formula	space group	theory	computed E_gap [eV]	measured
triclinic Na4SiO4	No. 2	GW (G₀W₀@r²SCAN)	6.76	-
orthorhombic Ca3Zr2O7	No. 63	HSE06	5.05	-
Pd3Ge	I4/mcm	r²SCAN	0.00	-
orthorhombic K2TiO3	No. 63	HSE06	5.19	-
rhombohedral Tl2MgSe2	No. 166	HSE06	0.55	-
hexagonal ZnTiO3	-	DD-r²SCANH with spin-orbit coupling	5.24	band gap = 3.1 eV
inverse spinel MgGa2O4	No. 74	DD-RSH-CAM with spin-orbit coupling	6.13	-
monoclinic SrFe2Sb2O8	No. 14	r²SCAN+U	1.05	-
GdHCl2	P21/m	r²SCAN+rVV10	3.51	-
cubic CdTi8Sn7F48	No. 225	PBE0	4.79	-
Ba6BiP3	P21/m	HSE06	0.95	-
orthorhombic PbSnS2	No. 26	HSE06+D3	1.08	PbSnS2 (Pnma): optical gap = 1.05 eV